Relaxed structures from a DFT study of an As vacancy near the interface of Al2O3 on Ga-terminated GaAs(001)

They can include metastable forms and reference structures, such as a clean host or a free molecule. Learned potentials proposed many of the starting structures, and made any amorphous part.

A periodic cell (Al56As47Ga56H2O95, charge -4, net moment 1 μB), relaxed in HSE06:
256
Lattice="11.3358 0 0 0 11.3358 0 -0.0466 0.1965 31.2178" pbc="T T T"
Ga 8.644 8.751 0.104
O 1.739 4.068 0.213
Ga 2.553 8.813 0.233
Ga 8.185 2.763 0.278
Ga 5.825 5.506 0.345
Ga 0.141 11.254 0.332
Ga 5.242 0.488 0.483
Ga 2.854 2.91 0.988
As 9.866 4.269 1.38
As 1.26 7.119 1.468
As 7.097 7.276 1.482
As 4.105 10.047 1.693
As 9.894 10.043 1.737
As 1.361 1.31 1.935
As 6.961 1.45 1.865
As 4.38 4.436 1.964
Ga 8.496 5.714 2.896
Ga 11.189 2.894 3.016
Ga 11.316 8.51 3.047
Ga 5.607 8.581 2.998
Ga 2.718 5.86 3.058
Ga 8.451 0.032 3.204
Ga 5.706 2.952 3.342
Ga 2.806 11.322 3.31
As 1.334 4.317 4.432
As 9.863 7.102 4.444
As 4.196 7.208 4.498
As 7 9.934 4.527
As 4.211 1.491 4.628
As 9.85 1.504 4.56
As 7.157 4.419 4.569
As 1.334 9.898 4.595
Ga 11.281 5.709 5.907
Ga 5.621 5.782 5.926
Ga 8.453 8.51 5.92
Ga 5.632 0.049 6.001
Ga 11.259 0.043 5.958
Ga 2.725 2.93 5.953
Ga 8.475 2.922 5.999
Ga 2.799 8.548 6
As 4.198 4.339 7.324
As 1.334 1.471 7.369
As 7.044 1.491 7.38
As 9.893 4.32 7.391
As 1.356 7.12 7.357
As 7.032 7.149 7.386
As 9.854 9.947 7.351
As 4.199 9.981 7.402
Ga 5.587 2.907 8.777
Ga 11.249 2.861 8.828
Ga 2.789 5.73 8.779
Ga 8.448 5.716 8.811
Ga 11.286 8.547 8.796
Ga 5.646 8.594 8.83
Ga 2.755 11.389 8.81
Ga 8.459 11.384 8.793
As 9.834 1.443 10.249
As 4.192 1.467 10.178
As 1.369 4.297 10.162
As 7.022 4.288 10.207
As 9.858 7.148 10.2
As 4.189 7.171 10.191
As 1.338 9.975 10.235
As 7.065 10.004 10.231
Ga 2.747 2.858 11.579
Ga 11.293 5.717 11.577
Ga 5.623 5.764 11.598
Ga 5.681 0.153 11.653
Ga 8.31 2.773 11.705
Ga 2.791 8.574 11.671
Ga 8.556 8.639 11.681
Ga 11.188 11.306 11.729
As 4.157 4.309 12.921
As 9.871 4.256 12.926
As 1.334 1.48 13.024
As 1.347 7.101 13.032
As 7.027 7.22 12.977
As 4.271 10.018 13.007
As 7.077 1.326 13.25
As 9.733 10.077 13.247
Ga 5.533 2.881 14.322
Ga 8.493 5.75 14.25
Ga 2.855 0.118 14.398
Ga 2.74 5.604 14.398
Ga 11.293 8.611 14.41
Ga 11.213 2.883 14.468
Ga 5.741 8.701 14.53
As 9.761 1.248 15.63
As 7.002 4.403 15.614
As 4.194 7.063 15.646
As 9.859 7.07 15.784
As 1.594 9.921 15.782
As 4.009 1.7 15.901
As 1.294 4.311 15.947
Ga 6.981 9.902 16.357
Ga 8.621 3.035 16.697
Ga 0.19 0.204 16.947
Ga 5.741 5.893 17.09
Ga 5.586 0.401 17.174
Ga 0.118 6.029 17.296
Ga 2.855 8.236 17.28
Ga 8.447 8.233 17.416
Ga 2.335 2.723 17.551
O 6.72 7.314 17.906
O 1.097 7.609 17.875
O 1.268 1.266 18.179
H 5.012 4.98 18.166
O 6.125 1.803 18.425
O 8.593 3.537 18.44
O 11.089 10.488 18.426
O 4.187 8.338 18.621
O 4.515 11.039 18.627
O 9.766 8.002 18.833
O 11.162 5.037 18.87
Al 0.225 8.836 18.873
O 2.758 3.805 19.059
O 1.969 9.919 19.401
Al 7.381 2.472 19.535
Al 5.985 7.735 19.532
Al 1.01 11.406 19.559
Al 9.902 3.86 19.709
Al 3.71 9.688 19.712
Al 5.314 0.734 19.787
Al 1.255 4.725 20.02
Al 4.373 3.766 20.07
O 6.296 3.853 20.17
O 0.243 3.138 20.339
O 1.936 6.476 20.308
O 7.566 6.999 20.282
O 6.949 0.611 20.386
O 8.981 2.348 20.391
O 5.237 6.315 20.396
Al 9.109 7.734 20.483
O 6.15 9.253 20.509
O 4.381 2.059 20.612
O 0.056 8.596 20.668
Al 7.047 5.396 20.795
O 10.883 11.359 20.789
O 8.977 4.931 20.856
O 1.857 0.935 21.021
Al 3.587 6.639 20.987
O 3.728 8.429 21.147
O 8.825 9.384 21.083
O 4.294 10.877 21.1
Al 7.376 10.449 21.227
O 3.42 4.677 21.276
Al 9.688 1.17 21.369
Al 0.642 7.048 21.432
O 0.294 5.272 21.612
Al 10.457 9.845 21.585
Al 3.481 0.99 21.678
Al 0.893 2.249 21.686
O 9.95 7.148 22.048
Al 4.995 9.314 22.111
O 8.613 0.221 22.286
Al 9.957 5.292 22.351
O 10.745 1.886 22.628
O 6.785 5.316 22.564
O 2.075 2.917 22.814
O 3.557 6.54 22.914
O 6.475 10.344 22.858
Al 3.048 4.53 23.009
O 1.083 7.676 23.039
O 5.99 7.926 23.044
O 6.683 2.173 23.252
O 9.012 3.905 23.329
Al 5.398 6.238 23.327
O 10.777 9.729 23.328
O 3.981 0.893 23.383
Al 7.22 3.868 23.495
O 3.7 9.453 23.559
O 4.679 4.389 23.653
Al 2.696 7.932 23.737
Al 7.65 0.384 23.75
Al 10.669 7.641 23.799
Al 9.83 2.508 23.999
O 10.645 5.848 23.998
Al 7.069 8.949 24.058
O 1.494 0.761 24.233
Al 5.317 1.687 24.221
Al 3.073 10.945 24.408
Al 0.386 10.742 24.457
Al 1.54 2.666 24.571
O 2.08 4.518 24.564
O 8.213 10.232 24.601
O 8.802 7.849 24.661
O 8.751 1.443 24.84
O 11.159 3.134 24.952
O 1.761 9.792 25.034
O 5.297 6.329 25.088
O 6.397 0.559 25.183
O 6.829 4.258 25.166
Al 5.024 4.497 25.424
Al 10.884 4.851 25.371
O 4.675 2.682 25.506
O 2.364 7.255 25.458
O 11.041 8.215 25.546
Al 9.493 9.42 25.455
O 6.088 9.007 25.624
O 10.599 10.832 25.798
O 3.976 11.443 25.893
Al 2.269 5.53 26.002
Al 1.35 8.526 26.191
O 2.019 2.347 26.341
O 9.404 5.168 26.307
Al 5.861 7.38 26.336
Al 5.631 10.587 26.345
Al 7.776 1.202 26.393
Al 8.977 7.144 26.452
Al 3.686 1.764 26.569
Al 7.62 4.621 26.714
O 3.765 4.921 26.658
O 0.64 5.284 26.705
O 7.355 6.558 26.8
O 7.905 2.825 27.033
O 8.883 8.957 27.058
Al 10.524 11.139 27.523
O 6.667 0.213 27.582
O 4.634 7.287 27.599
Al 0.854 2.344 27.733
O 2.077 9.054 27.74
O 9.066 0.74 27.77
O 6.052 4.583 27.788
O 4.805 9.899 27.822
O 9.973 6.964 27.933
O 0.684 0.604 27.996
O 10.666 3.199 27.952
Al 10.42 5.223 28.046
O 4.322 1.715 28.189
Al 4.514 5.589 28.27
Al 9.01 2.695 28.404
Al 3.735 8.59 28.374
O 10.999 9.755 28.476
O 8.618 4.564 28.7
Al 9.65 8.597 28.7
Al 4.801 11.363 28.755
Al 1.405 10.388 28.902
O 1.855 2.883 29.073
O 3.038 5.423 29.12
Al 7.67 0.19 29.192
Al 6.953 4.886 29.283
O 2.995 11.337 29.263
Al 3.113 1.76 29.512
O 0.105 5.37 29.524
O 5.686 6.046 29.744
O 8.391 9.936 29.679
Al 1.708 4.613 29.773
O 8.283 1.893 29.852
O 3.507 8.533 30.047
O 5.983 11.507 30.054
H 10.789 0.976 30.416
O 9.72 7.809 30.359
O 1.171 10.15 30.681
O 6.923 4.236 30.907
O 3.922 1.99 31.03
Ga 10.776 6.315 31.07

A periodic cell (Al56As48Ga56H2O95), relaxed in r2SCAN:
257
Lattice="11.3358 0 0 0 11.3358 0 -0.0466 0.1965 31.2178" pbc="T T T"
Ga 8.653 8.707 0.174
Ga 2.562 8.83 0.247
Ga 8.151 2.753 0.277
O 1.719 4.096 0.265
Ga 5.78 5.515 0.34
Ga 0.119 11.264 0.326
Ga 5.255 0.48 0.505
Ga 2.85 2.914 0.999
As 9.805 4.299 1.394
As 1.248 7.159 1.484
As 7.053 7.275 1.499
As 4.091 10.062 1.717
As 9.883 10.067 1.75
As 1.325 1.34 1.926
As 6.953 1.466 1.889
As 4.356 4.451 1.969
Ga 8.449 5.746 2.927
Ga 11.209 2.972 3.003
Ga 5.597 8.612 3.016
Ga 2.681 5.851 3.05
Ga 11.284 8.54 3.062
Ga 8.438 0.049 3.21
Ga 5.689 2.973 3.343
Ga 2.772 11.353 3.308
As 9.835 1.567 4.518
As 1.316 4.355 4.461
As 9.839 7.13 4.455
As 4.15 7.233 4.474
As 6.987 9.963 4.543
As 4.192 1.513 4.623
As 7.126 4.438 4.578
As 1.311 9.928 4.593
Ga 11.248 0.103 5.921
Ga 2.726 2.952 5.948
Ga 5.579 5.806 5.9
Ga 11.257 5.754 5.916
Ga 8.432 8.538 5.92
Ga 5.613 0.082 5.995
Ga 8.464 2.956 5.986
Ga 2.772 8.582 5.988
As 4.183 4.369 7.329
As 9.84 10 7.324
As 1.327 1.504 7.36
As 7.032 1.527 7.375
As 9.871 4.355 7.39
As 1.338 7.16 7.365
As 6.992 7.172 7.365
As 4.178 10.01 7.393
Ga 2.753 0.093 8.793
Ga 8.45 0.083 8.76
Ga 5.584 2.94 8.771
Ga 11.258 2.914 8.793
Ga 8.408 5.746 8.78
Ga 2.778 5.768 8.767
Ga 5.598 8.598 8.799
Ga 11.264 8.607 8.772
As 4.184 1.507 10.19
As 9.844 1.483 10.209
As 1.366 4.338 10.15
As 6.999 4.335 10.221
As 4.165 7.197 10.211
As 9.817 7.192 10.167
As 1.345 10.009 10.227
As 7.035 10.021 10.177
Ga 11.271 5.766 11.518
Ga 5.623 0.083 11.595
Ga 2.748 2.925 11.577
Ga 8.391 2.862 11.632
Ga 5.591 5.795 11.623
Ga 8.422 8.606 11.614
Ga 11.274 0.101 11.655
Ga 2.761 8.598 11.679
As 9.896 4.312 12.906
As 1.375 1.538 13.049
As 4.141 4.353 12.968
As 1.276 7.141 13.021
As 6.973 1.455 13.101
As 6.989 7.239 13.052
As 4.251 10.026 13.055
As 9.859 9.982 13.051
Ga 8.49 5.736 14.247
Ga 2.88 0.17 14.435
Ga 5.502 2.962 14.42
Ga 11.267 2.984 14.431
Ga 2.698 5.698 14.399
Ga 11.28 8.598 14.505
Ga 8.415 11.315 14.498
Ga 5.587 8.611 14.606
As 6.996 4.449 15.592
As 9.868 1.487 15.793
As 9.815 7.047 15.827
As 3.818 7.325 15.808
As 1.554 9.996 15.778
As 4.111 1.656 15.987
As 1.333 4.326 15.959
As 7.084 9.952 16.111
H 4.471 6.254 16.714
Ga 8.23 2.891 16.864
Ga 0.207 0.213 16.979
Ga 5.805 0.41 17.221
Ga 0.145 6.001 17.327
Ga 8.172 7.974 17.363
Ga 2.377 2.737 17.599
Ga 5.777 5.296 17.637
Ga 2.594 8.65 17.717
O 6.992 1.79 17.881
O 0.878 7.709 17.915
O 6.653 7.116 17.975
O 1.277 1.257 18.192
O 8.698 3.711 18.441
O 11.155 10.428 18.437
O 4.291 8.412 18.629
O 4.781 11.25 18.692
Al 11.072 8.722 18.822
O 11.244 5.107 18.929
O 9.412 8.006 18.877
O 2.814 3.913 18.99
O 2.313 10.011 19.226
Al 7.55 2.443 19.493
Al 5.809 7.635 19.53
Al 1.104 11.316 19.563
Al 10.024 3.889 19.671
Al 4.028 9.771 19.784
Al 5.205 0.814 20.107
O 6.413 3.793 20.109
Al 4.366 4.068 20.073
Al 1.376 4.774 20.128
O 4.907 6.083 20.241
O 6.917 0.774 20.317
O 9.139 2.316 20.296
O 1.868 6.626 20.286
O 0.336 3.19 20.35
O 7.33 6.921 20.433
O 6.062 9.325 20.425
Al 8.868 7.703 20.597
O -0.03 8.621 20.599
O 4.345 2.256 20.692
Al 7.25 5.211 20.846
O 10.892 11.3 20.784
O 9.054 4.92 20.872
O 1.851 0.906 21.007
Al 3.45 6.727 21.046
O 8.727 9.385 21.125
O 3.821 8.475 21.163
Al 7.322 10.52 21.203
O 4.28 11.04 21.186
O 3.063 4.67 21.271
Al 9.733 1.147 21.361
Al 0.563 7.095 21.418
Al 10.395 9.822 21.603
Al 0.894 2.232 21.673
O 0.314 5.309 21.669
Al 3.384 1.205 21.827
O 9.884 7.148 22.06
O 8.559 0.266 22.233
Al 5.005 9.298 22.254
Al 9.997 5.272 22.405
O 10.763 1.868 22.627
O 6.761 5.226 22.553
O 2.158 2.76 22.826
O 6.46 10.347 22.842
O 3.528 6.574 22.917
Al 2.962 4.504 23.032
O 1.04 7.704 23.029
O 6.021 7.892 23.036
O 6.665 2.125 23.271
O 9.017 3.867 23.327
Al 5.377 6.204 23.327
O 10.74 9.71 23.336
O 3.976 0.865 23.467
Al 7.227 3.807 23.526
O 4.614 4.393 23.616
O 3.712 9.424 23.612
Al 7.649 0.363 23.762
Al 10.638 7.633 23.839
Al 2.634 7.937 23.807
Al 9.837 2.468 24.015
O 10.63 5.837 24.041
Al 7.126 8.874 24.091
O 1.48 0.706 24.291
Al 5.326 1.633 24.284
Al 0.368 10.687 24.485
Al 3.067 10.911 24.47
Al 1.533 2.59 24.623
O 2.019 4.459 24.567
O 8.233 10.204 24.572
O 8.76 7.822 24.689
O 8.752 1.408 24.85
O 11.152 3.097 24.974
O 1.748 9.705 25.03
O 5.283 6.301 25.082
O 6.41 0.511 25.219
O 6.799 4.222 25.17
Al 4.988 4.47 25.406
Al 10.858 4.816 25.414
O 4.663 2.663 25.522
O 2.313 7.198 25.483
Al 9.465 9.398 25.515
O 11.005 8.185 25.583
O 6.099 8.97 25.627
O 10.593 10.794 25.837
Al 2.234 5.476 26.029
O 3.974 11.409 25.951
Al 1.319 8.477 26.246
O 9.377 5.14 26.342
Al 5.838 7.348 26.347
Al 7.781 1.164 26.43
O 2.019 2.321 26.387
Al 5.636 10.537 26.382
Al 8.948 7.109 26.511
Al 3.694 1.746 26.616
Al 7.588 4.581 26.725
O 3.745 4.878 26.657
O 0.615 5.247 26.752
O 7.324 6.516 26.824
O 7.913 2.795 27.053
O 8.857 8.922 27.106
O 4.601 7.244 27.595
Al 10.529 11.102 27.566
O 6.67 11.504 27.623
O 9.065 0.697 27.815
Al 0.853 2.313 27.785
O 6.041 4.537 27.816
O 2.076 9.027 27.768
O 4.818 9.848 27.859
O 0.692 0.567 28.03
O 10.664 3.174 28.002
O 9.933 6.928 28.004
Al 10.391 5.186 28.112
O 4.342 1.692 28.231
Al 4.502 5.548 28.274
Al 9.004 2.666 28.443
Al 3.735 8.547 28.403
O 10.996 9.71 28.518
O 8.621 4.526 28.764
Al 9.643 8.559 28.775
Al 4.821 11.325 28.784
Al 1.413 10.364 28.929
O 1.85 2.849 29.134
O 3.03 5.388 29.136
Al 7.682 11.466 29.23
Al 6.944 4.873 29.306
O 3.012 11.303 29.303
Al 3.127 1.731 29.548
O 0.092 5.359 29.593
O 5.679 6.052 29.745
O 8.413 9.851 29.723
Al 1.705 4.587 29.808
O 8.274 1.858 29.891
O 3.505 8.489 30.082
O 5.999 11.459 30.097
H 10.764 0.966 30.407
O 9.772 7.734 30.479
O 1.162 10.151 30.714
O 6.889 4.232 30.939
O 3.931 1.982 31.071
Ga 10.847 6.27 31.151
